Computed values

According to transition-state theory on r²SCAN+rVV10, one HF molecule in hydrogenated amorphous silicon carbide (SiC:H) with 42% H (modelled as Si40C44H60) (remark: not checked against measurements; the glass is a bond-switching model; uncertain by an order of magnitude or more; a real film may be far more permeable) has a common logarithm of the infinite-dilution permeability in mol m⁻¹ s⁻¹ Pa⁻¹ at T = 200 °C (median of 5 supercells) of -22.5 and a common logarithm of the infinite-dilution permeability in mol m⁻¹ s⁻¹ Pa⁻¹ at T = 400 °C (median of 5 supercells) of -20.2. According to r²SCAN+rVV10, HBr-covered Si(100), 6.8 molecules/nm² adsorbed on the clean p(2×2) buckled-dimer reconstruction (1.18 nm² cell) (remark: a rebuilt layer, which a real surface needn't reach; from a provisional projection) has a mean ICOHP of the intact back bonds to Si before the modification (lifted surface Si bonded to 2 Br and 1 H of the added atoms) of -5.84 eV and a mean ICOHP of the intact back bonds to Si after the modification (lifted surface Si bonded to 2 Br and 1 H of the added atoms) of -5.38 eV. According to harmonic transition-state theory on RPBE//rev-vdW-DF2, the reaction CH3CC* → CH2CC* + H* on Co(0001) has a log10(kf/s⁻¹) at 200 °C of 4.2, a log10(kf/s⁻¹) at 300 °C of 5.7, a log10(kf/s⁻¹) at 400 °C of 6.8 and a base-10 logarithm of the per-site reverse rate constant in s⁻¹ at 300 °C and unit coverages of 8.8. At the ωB97M-V//ωB97X-D3(BJ) level, the gas-phase dissociation AlCl(NiPr2)⁺ → AlCl + NiPr2⁺ (rearranged) (remark: not checked against measurements) shows a fragmentation energy at 0 K of 0.67 eV.